Calculated properties

- SrPtIn (Pnma), (101) facet: r2SCAN+rVV10 electron work function 2.74 eV